DFT-r2SCAN run on Hf₂TeSeS₂, two-dimensional structure finished: alloy formation energy referenced to the corresponding HfSeS and HfTeS sheets = 0.829 meV per atom